| crystal | space group | method | calculated excess of the least direct gap over the band gap, by the optimally tuned hybrid [eV] | tuned share of exact exchange at short range [%] | spread of the Wannier function that it's tuned on [Å²] |
|---|---|---|---|---|---|
| monoclinic NaC2N3 | P2_1/c, monoclinic | an optimally tuned hybrid (PBE-based) | 0.00 | 38.4 | 1.20 |